First-principles data

formula & symmetry & case & method & remark & result \\
\hline
Bi6O12Te & R-3 & Sb substitutional on Bi, substituted fraction x = 1/12 & mBEEF & - & theoretical widest gap near the Fermi level 2.813 eV; theoretical gap between filled and empty levels 2.813 eV \\
BaGe2Mg2Zn2 (11-20) surface & R-3m & film 6.7 angstroms in thickness & r2SCAN meta-GGA & - & work function 3.48 eV \\
Mo3N2W & P-4m2 & neutral Mo on the W site, 24-atom supercell & HSE06 hybrid DFT & - & density of states within about 0.4 eV of the Fermi level 0.472 states/eV per atom \\
Ag3Au4La2 & - & (001)-cut slab, thickness ≈ 7 Å, indices referred to the ordered cell, Pt substituted for the outermost Au & GGA-PBEsol & - & work function 4.01 eV \\
CCr2Ga (11-20) surface & R-3m & film 5.7 angstroms in thickness & r2SCAN meta-GGA & - & density of states within about 0.2 eV of the Fermi level 0.562 states/eV per atom; spin polarisation near the Fermi level 7.69 %; largest spin moment on one atom 2.885 μB \\
Mo2SSeTe2 & Cm & - & PET-MAD-S 1.6+D3(BJ) (machine-learned potential) & - & bulk modulus 34 GPa \\
HgP2 (100) surface & Pna21 & film 19.6 angstroms in thickness & GGA-PBEsol & - & ionization energy 4.83 eV \\
BiGe2HfO8 (100) surface & I-4m2 & film 6.8 angstroms in thickness & r2SCAN+D3(BJ) & - & work function 6.94 eV \\
AsPtSb (001) surface & P213 & film 6.2 angstroms in thickness & rMS-RPBEl & - & electron affinity 4.42 eV \\
Cr7V (100) surface & I4/mmm & film 6.0 angstroms in thickness & GGA-PBEsol & - & work function 4.98 eV \\
C2N2Nb3Ti & R3m & O substitutional on C (next to 3 Nb and 3 Ti), substituted fraction x = 1/8 & r2SCAN meta-GGA & - & lattice constant a 3.120 Å; lattice constant c 30.61 Å; mean distance from the doped site to its 6 nearest neighbours 2.268 Å; change in volume per atom -0.070 % \\
InPd8Sn2 (001) surface & Immm & film 18.2 angstroms in thickness & HSE06 hybrid DFT & - & theoretical band gap 0.00 eV \\
GaIn2P3 & Pmn21 & neutral Ga vacancy, 24-atom supercell & r2SCAN meta-GGA & - & mean outward shift of the defect site's first shell of neighbours -0.631 Å; largest shift of a host atom 2.293 Å \\
Au2CrPd9 & P4/mmm & neutral Au on the Pd site (site 2 of 4), 24-atom supercell & r2SCAN meta-GGA & not the ground state; doubtful & net spin moment of the cell 6.883 μB \\
B2F8Mg & C2/m & 2D slab, 1-layer & rVV10 & - & cleavage energy 0.27 J/m2 \\
CoHf3Sb2Ti3 & P-62m & - & r2SCAN+rVV10 & - & volume 18.8 Å³/atom \\
Co4InSe8 & F-43m & Ge substitutional on In, substituted fraction x = 1/4 & optB88-vdW & doubtful: it includes the strain energy of another functional's geometry & substitution energy 0.07 eV \\
As3Mg2PSi2 & C2 & Se substitutional on P, substituted fraction x = 1/4 & SevenNet-0 (machine-learned potential) & - & substitution energy -0.64 eV \\
Mg2Pd3Zn (110) surface & P4/mmm & film 8.4 angstroms in thickness & WC & doubtful: it includes the strain energy of another functional's geometry & surface energy 1.44 J/m2 \\
Cu7Rh3 (100) surface & C2/m & film 12.9 angstroms in thickness & SG4 & - & work function 4.28 eV \\
Au4HfSc (010) surface & C2/m & film 5.3 angstroms in thickness & r2SCAN meta-GGA & - & surface energy 1.88 J/m2 \\
pyrite-type N2Si & - & - & DFT-LDA & - & theoretical widest gap near the Fermi level 5.230 eV; theoretical gap between filled and empty levels 5.230 eV \\
Au2Nb & I4/mmm & neutral Au on the Nb site, 27-atom simulation cell, Nb-rich chemical potentials & PBEsol+SOC & - & formation energy 1.42 eV \\
Fe2Yb (10-10) surface & P63/mmc & film 4.3 angstroms in thickness & HSE06 hybrid DFT & - & density of states within about 0.2 eV of the Fermi level 0.446 states/eV per atom; spin polarisation near the Fermi level -30.63 %; largest spin moment on one atom 2.938 μB \\